DFT-r2SCAN predicts that tetragonal Ti2Ir [#139] has a D_calc of 10.46 g/cm3, an energy relative to competing phases of -38 meV/atom, an E_coh per atom of 6.28 eV/atom and an electronic DOS g(EF) of 0.38 per eV per atom.
r2SCAN+rVV10 gives hexagonal Cs3PtAu2 [#194] a D_calc of 7.37 g/cm3, an energy relative to competing phases of 19 meV/atom, an E_coh per atom of 2.94 eV/atom and an electronic DOS g(EF) of 0.31 per eV per atom.
r2SCAN+rVV10 gives tetragonal LiCaBiTe [#129] a D_calc of 5.82 g/cm3, an energy relative to competing phases of 73 meV/atom, an E_coh per atom of 3.33 eV/atom and an electronic DOS g(EF) of 0.20 per eV per atom.
r2SCAN+rVV10 predicts that monoclinic BiMgSe2I [#12] has a D_calc of 6.15 g/cm3, an energy relative to competing phases of -9 meV/atom and an E_coh per atom of 3.14 eV/atom.
DFT-PBEsol predicts that rhombohedral MgZrN2 [#166] has a D_calc of 5.26 g/cm3.
r2SCAN+rVV10 predicts that tetragonal ZrO2 [#137] has a D_calc of 6.09 g/cm3, an energy relative to competing phases of 20 meV/atom and an E_coh per atom of 7.67 eV/atom. Experiment gives it a density of 6.1 g/cm³ (tetragonal, theoretical density). Experiment gives ZrO2 (monoclinic, P21/c) a cohesive energy of 7.63 eV per atom (atomization enthalpy at 298 K, thermochemical cycle).
DFT-r2SCAN gives CsHTe·H2O [Cm] a D_calc of 3.24 g/cm3 and an E_coh per atom of 2.97 eV/atom.
DFT-r2SCAN predicts that tetragonal BaHfV2O8 [#82] has a D_calc of 6.05 g/cm3 and an E_coh per atom of 6.31 eV/atom.
DFT-r2SCAN predicts that orthorhombic Ni4BeB4 [#71] has a D_calc of 6.62 g/cm3, an E_coh per atom of 5.45 eV/atom and an electronic DOS g(EF) of 0.221 per eV per atom.
r2SCAN+rVV10 predicts that orthorhombic TeO2 [#33] has a D_calc of 5.96 g/cm3, an energy relative to competing phases of 14 meV/atom and an E_coh per atom of 3.84 eV/atom. As measured, TeO2 (P41212) has a cohesive energy of 3.57 eV per atom (heats of formation). As measured, TeO2 (paratellurite, P41212) has a density of 5.99 g/cm³ (298 K).
DFT-PBEsol predicts that SrNi2GeSi [I4mm] has a D_calc of 6.08 g/cm3 and an electronic DOS g(EF) of 0.62 per eV per atom.
r2SCAN+rVV10 predicts that monoclinic IrSn3As3 [#8] has a D_calc of 7.86 g/cm3, an energy relative to competing phases of 58 meV/atom and an E_coh per atom of 4.10 eV/atom.